Simulation summary

Formula & System & Method & Remark & Result \\
\hline
Si dangling bond back-bonded to three O atoms near the interface of SiO2 on Si0.75Ge0.25(110) strained to Si & 4.3 Å into the amorphous SiO2 from interface 2, total charge 0, reaction: Si• + HCl → Si-Cl + H & HISS & one path at one site in one model; an end point may not be fully relaxed; not checked against measurements & energy change from the isolated neutral dangling bond and gaseous HCl to the initial state 0.72 eV; ΔE_FS vs. DB⁰ + HCl(g) -0.23 eV; energy of the separated products relative to the separated reactants -0.28 eV \\
Si dangling bond backed by two Si and one Ge near the SiO2/Si0.5Ge0.5(001) interface, with the Si0.5Ge0.5 strained to Si & 0.8 Å into the Si0.5Ge0.5 from interface 2, total charge 0, reaction: Si• + HCl → Si-Cl + H & HSE06 & one path at one site in one model; the released atom ends up bonded, not free; not checked against measurements & energy change from the isolated neutral dangling bond and gaseous HCl to the initial state 1.37 eV; ΔE_FS vs. DB⁰ + HCl(g) 0.43 eV \\
Si dangling bond back-bonded to three Si atoms near the Al2O3/Si(001) interface & 0.5 Å into the Si from interface 2, the lower (001) face of Si against Al2O3, total charge 0, reaction: among the atoms of Si• + HCl, a step that breaks O-H & r2SCAN & one path at one site in one model; the start was held apart, and is no minimum; the start differs between HSE06 and r2SCAN; not checked against measurements & energy change from the isolated neutral dangling bond and gaseous HCl to the initial state 0.09 eV \\